Task: estimate the r²SCAN+rVV10 result for Be2EuLi2Ge2 [R-3m, No. 166].
Answer: shear modulus G 35 GPa and Young's modulus of elasticity 83 GPa

Q: What does r2SCAN give for chalcopyrite CuTlS2?
A: The magnetic moment per atom is 0.00 μB/atom.

Q: What does a fit to the RPA's screening (on r²SCAN's bands) give for ZnLi2O2 [Fdd2, No. 43]?
A: The inverse screening radius is 1.37 Å⁻¹.

Task: estimate the PBE result for CoMn3N [P-4m2, No. 115].
Answer: crystallographic density Dx 7.31 g cm⁻³, energy relative to the most stable decomposition products 36 meV/atom, cohesive energy (E_coh) 4.54 eV/atom and density of states at the Fermi energy 0.74 per eV per atom

Q: What does DD-r²SCANH give for Ti2Si3O10 [Fdd2, No. 43]?
A: The calculated VBM–CBM gap is 6.67 eV.

Q: What does r2SCAN give for TcSrGe [P4/nmm, No. 129] (remark: the magnetic order is undecided)?
A: The maximum local magnetic moment is 1.06 μ_B, the magnetisation μ0M is 0.00 T, the abs(P(EF)) is 0.0 % and the lowest energy among non-FM spin configurations, referenced to FM is -1 meV per magnetic atom.

Q: What does r²SCAN+rVV10 give for CIF3 [Cmce, No. 64]?
A: The magnetic moment per atom is 0.00 μB/atom.

Q: What does r2SCAN give for Cu3P [P-3m1, No. 164]?
A: The magnetic moment per atom is 0.00 μB/atom.